Computed values

| formula | space group | case | theory | result |
|---|---|---|---|---|
| aluminium phosphide | F-43m | under uniaxial tension along [111], all other stress components relaxed | r2SCAN meta-GGA | ΔV/V0 at 15% tensile strain 10.8 %; ΔV/V0 at 17.5% tensile strain 13.1 %; ΔV/V0 at 20% tensile strain 15.7 % |
| tantalum trialuminide | I4/mmm | D0₂₂, isotropic in-plane tension of (001), free to relax along the normal | r2SCAN meta-GGA | volume strain εV at 12% in-plane biaxial strain 18.0 %; volume strain εV at 14% in-plane biaxial strain 20.1 %; volume strain εV at 15% in-plane biaxial strain 20.2 %; volume strain εV at 16% in-plane biaxial strain 20.0 % |